Calculated properties

Formula; Symmetry; System; Method; Remark; Result
gaseous Ti(vinyl)4; -; name: tetravinyltitanium; PBE0-D3(BJ)//ωB97X-D3(BJ); not checked against measurements; "vertical IE 8.94 eV; ionization energy (adiabatic, cation rearranged) 4.85 eV; EA (vertical) 0.66 eV; adiabatic electron affinity EA_ad 1.28 eV; first VDE of the corresponding monoanion 1.61 eV"
Si-doped layered hexagonal Al0.75Sc0.25N with charge-compensating cation vacancies (Si on 18.8%, vacancies on 6.25% of cation sites), layers held flat; -; no applied stress, one SQS realization with cell contents Al24Sc12Si9N48; r2SCAN+rVV10; -; "average effective coordination number of N 3.9; average bond length lav of N 1.933 Å"
Ru; P63/mmc; freestanding 0.7 nm (10-10) film, 6 atomic planes, top and bottom Ru-terminated and truncated 0.78 Å above the next plane, [1-210] transport at 300 K; r²SCAN; "not checked against measurements; magnetic here, unlike the bulk, perhaps spuriously; functionals differ widely on its moments"; "Sharvin conductance per unit width with EF shifted by -0.2 eV 14.6 G₀/nm; Sharvin conductance per unit width with EF shifted by -0.1 eV 14.9 G₀/nm; Sharvin conductance per unit width with EF shifted by +0.1 eV 15.0 G₀/nm; Sharvin conductance per unit width with EF shifted by +0.2 eV 15.4 G₀/nm"
gas-phase dissociative ionization e⁻ + InMe2(CH2tBu) → InMe(CH2tBu) + CH3⁺ + 2 e⁻; -; -; r2SCAN-D4//ωB97X-D3(BJ); not checked against measurements; thermochemical reaction threshold ΔE(0 K) 12.58 eV
wurtzite ZnO; -; Sb on the Zn site, charge +2, spin 1/2, about C3v symmetry, nucleus: Zn with 4 O at 1.93 to 2.09 Å, 3.35 Å from the atom with the most spin, mean of 3 alike; DD-PBE0 on HSE06 geometries; this charge is never the stable one; "quadrupole coupling constant of ⁶⁷Zn 23.0 MHz; integrated spin magnetization in the atom's Voronoi volume 0.003 electrons"
Si2H6 on the TiN(111) surface passivated by a complete layer of NH where the next N layer would be; -; coverage 1.08 × 10¹⁴ cm⁻², molecular state; r2SCAN+rVV10; "an idealized termination; some Bader basins are ill defined"; adsorbate net charge from Bader analysis 0.00 e
Σ = 29 [001] (520) symmetrical tilt boundary of f.c.c. iridium; -; -; RPBE; the same calculation in r2SCAN missed its lab check; grain boundary energy 1.744 J m⁻²
[Cu(C3H10N2)(H2O)3]2+ in water; -; "square pyramidal, doublet, ligand bound by 2 amine N; ligand, in any protonation state: 1,3-diaminopropane"; ωB97M-V/SMD//B3LYP-D4 with no outer waters; a structure keeps a stray imaginary mode; "WBI(Cu–N_amine) 0.29; lowest Cu–H2O bond order (Wiberg) 0.07; max Wiberg BO for Cu–aqua bonds 0.15"